Calculated properties

With BLYP, we obtain for InGa2AsSb2 (space group P3m1) (+2.25% shear strain between [0001] and [1-100]) a density of electronic states g(E) within roughly 0.2 eV on either side of the Fermi level of 0.106 states/eV per atom, an energy relative to the unstrained structure of 1.113 meV atom⁻¹ and a σ_shear of 0.492 GPa.